Simulation summary

With rSCAN, we obtain for tetragonal AuV (P4/nmm) a calculated E_g of 0.00 eV.

Calculations on Hf2TiSnC4 (P3m1) with HSE yield a calculated min. direct gap of 1.938 eV.

Calculations on Mo3S5Te (Cm) with r²SCAN+D3(BJ) yield an average bond length from Mo to its 6 closest atoms of 2.454 angstrom.

With r²SCAN, we obtain for NaCaCdInBr6 (R3) a cell volume per atom of 32.1 Å^3/atom.

With r²SCAN, we obtain for rhombohedral Al2Mo3Ru3 (R32) an E_form of -0.21 eV per atom.

Calculations on orthorhombic SnGeSi6 (Pmm2) with r²SCAN yield a cell volume per atom of 22.0 Å^3/atom.

Calculations on AlGa3TiO8 (Cm) with LDA (remark: doubtful: it includes the strain energy of another functional's geometry) yield an E_form of -2.64 eV per atom.

Calculations on YAgCu (I4mm) with HSE yield a cell volume per atom of 19.9 Å^3/atom.

Calculations on Hf5Pt3 (P-4m2) with PET-MAD-S 1.6 (machine-learned potential) yield a G_VRH of 42.06 GPa, a Hill Young's modulus E_H of 115.6 GPa, a single-crystal elastic constant C11 of 230.5 GPa, a single-crystal elastic constant C12 of 89.73 GPa, a single-crystal elastic constant C13 of 112.8 GPa and a single-crystal elastic constant C33 of 301.2 GPa.

Calculations on orthorhombic AlAu2 (Cmc2_1) with WC yield a cell volume per atom of 16.9 Å^3/atom.

Calculations on Ca2NiAuN (P4/mmm) with GGA-PBEsol (remark: doubtful: the average over energy may be far from the value at the Fermi level itself, and can even change the other way) yield a density of states N(E) averaged over approximately E_F ± 0.2 eV of 0.451 states/eV per atom.

Calculations on orthorhombic Ga5NiCoLa (Imm2) with GGA-PBEsol yield a polycrystalline longitudinal elastic wave velocity v_l of 4.743 km/s, a transverse elastic wave velocity in the polycrystal of 2.628 km/s and a Θ_D (elastic) of 342.6 K.

Calculations on tetragonal ZnMgS2 (I-42d) (at a pressure of 2 GPa) with r²SCAN yield a cell parameter a of 5.488 angstrom, a lattice parameter c of 10.90 angstrom, a calculated density of 3.111 g cm⁻³, an average distance from each atom to its closest neighbor of 2.348 angstrom, a distance from zinc to the closest atom in its first coordination shell of 2.324 angstrom and a d_max from Zn to its first coordination shell of 2.324 angstrom.

Calculations on 1T-NbS2 with HISS+SOC yield a calculated E_g of 0.00 eV. Experimentally, NbS2 (2H, P63/mmc) has a band gap of 0 eV (a metal, no gap).

Calculations on tetragonal Ga2InZr (I-4m2) (fixed ZrInAl2 cell) with r²SCAN yield an average distance from each atom to its closest neighbor of 2.852 angstrom and an average of the 12 shortest interatomic distances from the Ga site of 3.007 angstrom.

With r²SCAN, we obtain for BaAcO2I (I4mm) a total (electronic + ionic) dielectric constant of 12.5.